Computed values

Nb2Pd [I4/mcm], -2.4% (001) biaxial strain, out-of-plane dimension fixed; PBEsol; density of states within about 0.2 eV of the Fermi energy: 1.095 states/eV per atom; energy difference ΔE with respect to the unstrained lattice: 30.26 meV atom⁻¹; mean in-plane normal stress in the tension-positive convention: -12.62 GPa
ordered Sn0.5Ge0.5 [P-6m2]; SCAN; density of states within about 0.2 eV of the Fermi energy: 0.035 states/eV per atom